polar dissociation of gaseous ZnH(NiPr<sub>2</sub>) under electron impact (negative ion: ZnH⁻, positive ion: rearranged NiPr<sub>2</sub>⁺)
functional: r²SCAN-D4//ωB97X-D3(BJ)
remark: not checked against measurements
thermochemical threshold at 0 K: 7.43 eV

the gas-phase ion-pair formation e⁻ + AgCl(CNMe) → AgCl⁻ + CNMe⁺ + e⁻, CNMe: methyl isocyanide
functional: ωB97M-V//ωB97X-D3(BJ)
remark: not checked against measurements
thermochemical threshold at 0 K: 11.55 eV

gas-phase dissociative ionization e⁻ + Hacac → CH3C(CH)OH⁺ (rearranged) + CH3CO + 2 e⁻, parent molecule: acetylacetone (enol)
functional: ωB97M-V//ωB97X-D3(BJ)
thermochemical threshold at 0 K: 11.72 eV

the gas-phase dissociative ionization e⁻ + PbBr → Pb⁺ + Br + 2 e⁻
functional: B2GP-PLYP-D3(BJ)//ωB97X-D3(BJ)
remark: not checked against measurements
thermochemical threshold at 0 K: 9.82 eV

the gas-phase dissociative electron attachment e⁻ + HfCp(OMe)3 → Hf(OMe)3 + Cp⁻
functional: B2GP-PLYP-D3(BJ)//ωB97X-D3(BJ)
remark: not checked against measurements
thermochemical threshold at 0 K: 2.45 eV

the gas-phase dissociative ionization e⁻ + NiCl(NH2) → NiCl + NH2⁺ + 2 e⁻
functional: CCSD(T)//ωB97X-D3(BJ)
remark: not checked against measurements
thermochemical threshold at 0 K: 14.41 eV

dissociative attachment of a free electron to MoH<sub>5</sub> (gas phase, products MoH<sub>4</sub>⁻ and H)
functional: CCSD(T)//ωB97X-D3(BJ)
remark: not checked against measurements
thermochemical threshold at 0 K: 0.86 eV

the gas-phase dissociative electron attachment e⁻ + MoCl(PMe3) → Mo(PMe3) + Cl⁻
functional: PBE0-D3(BJ)//ωB97X-D3(BJ)
remark: not checked against measurements; a ground state's spin is unsure
thermochemical threshold at 0 K: 1.48 eV

the gas-phase dissociative ionization e⁻ + RuF2Cl → RuF2 + Cl⁺ + 2 e⁻
functional: PBE0-D3(BJ)//ωB97X-D3(BJ)
remark: not checked against measurements
thermochemical threshold at 0 K: 15.49 eV

gas-phase dissociative electron attachment e⁻ + MoCp(NH2) → MoCp + NH2⁻
functional: PBE0-D3(BJ)//ωB97X-D3(BJ)
remark: not checked against measurements
thermochemical threshold at 0 K: 3.63 eV

reaction Co(NH<sub>2</sub>)<sub>2</sub>(g) + e⁻ → Co(NH<sub>2</sub>)⁺(g) + NH<sub>2</sub>⁻(g) + e⁻
functional: B2GP-PLYP-D3(BJ)//ωB97X-D3(BJ)
remark: not checked against measurements
thermochemical threshold at 0 K: 10.23 eV

gas-phase ion-pair formation e⁻ + GeMe(OMe) → GeMe⁺ + OCH3⁻ + e⁻
functional: ωB97M-V//ωB97X-D3(BJ)
remark: not checked against measurements
thermochemical threshold at 0 K: 9.25 eV